First-principles data

Task: estimate the r2SCAN+rVV10 result for H2 adsorbed on O-Mo(NtBu)2(NMe2)* on amorphous Ta$_{2}$O$_{5}$ (4.7 OH nm⁻²) formed from (tBuN)2(NMe2)2Mo and O-H* by HNMe2 elimination (1.27 nm² periodic slab model) (remark: one patch of a glass that a learned potential made; the reference surface relaxed to a lower form; the slab has a lower form).
Answer: shortest distance from the molecule's H to the surface's Mo 3.35 Å and net Bader charge of the adsorbed molecule -0.01 e